DFT results

compound	space group	case	functional	remark	result
the reaction CH3C(CH)CHC(CH)CH3* + O* → CH3C(C)CHC(CH)CH3* + OH* on Ru(10-15)	-	-	optB88-vdW//rev-vdW-DF2	the same calculation in rev-vdW-DF2 missed its lab check	activation energy E_a (reference: reactants adsorbed separately) 1.11 eV
atomic F adsorbed on hydroxylated anatase TiO2(001), with 4.7 terminal OH per nm²	-	coverage 0.78 per nm²	rev-vdW-DF2//r2SCAN+rVV10	not checked against measurements; the real surface's reconstruction is left out	adsorption energy (negative if bound) -2.06 eV; E_ads (vs. ½ F₂) -0.89 eV
bare Mo(110) slab	-	Cl atom (bonded to Al, and to Mo of the surface) of intact adsorbed AlCl3, coverage 0.89 per nm²	RPBE ΔSCF on r2SCAN+rVV10 geometries	not checked against measurements; at best metastable, as a reacted form is lower	ΔBE(Cl 2p3/2) vs. Cl bonded to Al in AlCl₃(g) (adsorbate-free surface work function Φ added) -2.97 eV
AlMe2Cl adsorbed on hydroxylated monoclinic ZrO2(001), with 7.5 bridging OH per nm²	-	coverage 0.93 per nm², intact	ωB97M-V//r2SCAN+rVV10	not checked against measurements	E_ads (vs. ½ [AlMe2Cl]2) -1.58 eV
amorphous InGaZnO4 with 6.9 OH per nm²	-	reaction O-Zr(NEtMe)3* + H2O → O-Zr(NEtMe)2(OH)* + HNEtMe (co-reactant's ligand exchange; following O-H* + Zr(NEtMe)4 → O-Zr(NEtMe)3* + HNEtMe; the grafted Zr is bonded to one O and one OH of the surface), 1.16 nm² cell	transition-state theory on rev-vdW-DF2//r2SCAN+rVV10	r2SCAN+rVV10 missed its lab check on barriers; a barrierless path may exist; a lower path may exist; one patch of a glass that a learned potential made	log10 k_ads→TS (k in s⁻¹) at 100 °C 9.8; log10 k_ads→TS (k in s⁻¹) at 200 °C 10.4; log10 k_ads→TS (k in s⁻¹) at 300 °C 10.7; log10 k_ads→TS (k in s⁻¹) at 400 °C 11.0
α-quartz SiO2(0001) with 9.7 geminal silanols per nm²	-	etch step (*O)Si(OH)3 + H2O(g) → *OH + Si(OH)4(g) (H2O breaking the last Si-O back bond, with a neighbouring group of the surface as the proton's relay; once the site has reacted with 1 H2O), 1.44 nm² cell	rev-vdW-DF2//r2SCAN+rVV10	not checked against measurements	pre-reaction adsorption energy (negative = favorable) -0.65 eV; E(separated products) − E(separated reactants) 0.77 eV; energy of the adsorbed products relative to the separated reactants -0.26 eV; E_des of the gaseous product 1.03 eV
isolated slab with 6 metal-atom layers built from bulk ferroelectric Pca21 HfO₂ in the (100) orientation	-	polar axis c, at -1.5% biaxial strain, bare	r2SCAN+rVV10	the same calculation in HSE06 missed its lab check; the k-mesh can miss a band edge	ionisation energy I from bulk E_v (mean of top and bottom faces) 8.14 eV
free-standing 2H-MoS₂ monolayer with an S interstitial inside the layer	-	-	DFT-HSE06	the same atoms are lower as another defect; a charge is only barely stable; such values missed their lab check	(2+/+) charge transition level above the VBM 0.09 eV; (2+/+) charge transition level below the CBM 2.13 eV; ε(+2/+1) − E_vac -6.28 eV
α-AlF₃(01-12) with one extra AlF₃ formula unit	-	reaction Al* + F* + Hacac(g) → Al(acac)* + HF(g) at the added Al atom (originally bonded to 5 F), 1.92 nm² cell	HSE06-D3(BJ)//r2SCAN+rVV10	not checked against measurements; a state may be metastable	energy change on ligand uptake -0.67 eV
β-Si₃N₄	-	C replacing Si next to P replacing Si, charge +1, Cs symmetry, local vibrational mode: the 4th highest of 5, in a phonon gap	DFT-r2SCAN	-	fraction of the mode's kinetic energy on an N atom 1.69 Å from the defect's P (larger fraction of 2 such atoms) 0.32; fraction of the mode's kinetic energy on an N atom 1.69 Å from the defect's P (smaller fraction of 2 such atoms) 0.28; fraction of the mode's kinetic energy localized on the defect's P atom 0.11
TiN	Fm-3m	vacancy-assisted Mo migration, on Ti's site, paired with a vacancy of Ti	DFT-r2SCAN	-	net atomic charge of Mo from Bader analysis, lowest-energy state 1.45 e; magnetic moment of Mo in the lowest-energy state 0.0 μ_B; defect-induced volume change upon relaxation, lowest-energy state -2.0 Å³; shortest Mo-N distance in the lowest-energy state 2.15 Å
reaction SiH2Cl2(g) → 1/2 Si(s) + 1/2 SiCl4(g) + H2(g)	-	-	r2SCAN+rVV10//rev-vdW-DF2	not checked against measurements	electronic reaction energy ΔE_r -0.09 eV; reaction free energy at 200 °C with each gas at 1 bar -0.27 eV; reaction free energy at 300 °C with each gas at 1 bar -0.30 eV; reaction free energy at 400 °C with each gas at 1 bar -0.33 eV